{"compound": "SrY5Mg6", "space_group": "Immm, no. 71", "method": "r2SCAN meta-GGA", "DOS at the Fermi level [per eV per atom]": 0.85}
{"compound": "ScNi2Sb2", "space_group": "P4/nmm", "method": "r2SCAN meta-GGA", "DOS at the Fermi level [per eV per atom]": 0.48}
{"compound": "YAu3Zn2", "space_group": "P6_3/mmc, no. 194", "method": "r2SCAN meta-GGA", "DOS at the Fermi level [per eV per atom]": 0.32}
{"compound": "Y2In3Ga2", "space_group": "Cmmm, no. 65", "method": "r2SCAN meta-GGA", "DOS at the Fermi level [per eV per atom]": 0.50}
{"compound": "Ca2Rh3Al9", "space_group": "C2/c, no. 15", "method": "r2SCAN meta-GGA", "DOS at the Fermi level [per eV per atom]": 0.37}
{"compound": "VPd6Al", "space_group": "P4/mmm, no. 123", "method": "r2SCAN meta-GGA", "DOS at the Fermi level [per eV per atom]": 0.58}
{"compound": "Hf2Zn2Ga", "space_group": "C2/m, no. 12", "method": "r2SCAN meta-GGA", "DOS at the Fermi level [per eV per atom]": 0.36}
{"compound": "Gd3PdAl3Ge2", "space_group": "P-62m, no. 189", "method": "r2SCAN meta-GGA", "DOS at the Fermi level [per eV per atom]": 0.37}